polar orthorhombic ZrO2 whose cation sites are 3.12% Gd and 3.12% Ga, with 1.56% of the O sites vacant to compensate, fully relaxed (zero stress), one Zr30GdGaO63 SQS realization, single ferroelectric domain, Voigt axes 1 ∥ long lattice vector and 3 ∥ P counted from fluorite by HSE06 hybrid DFT (remark: not checked against measurements) → piezoelectric constant d33 -1.0 pm/V, piezoelectric constant d31 -3.2 pm/V, piezoelectric constant d32 -2.5 pm/V, piezoelectric constant d15 -2.4 pm/V, piezoelectric constant d24 10.1 pm/V, piezoelectric constant d33,f of a clamped film (along c) -2.63 pm/V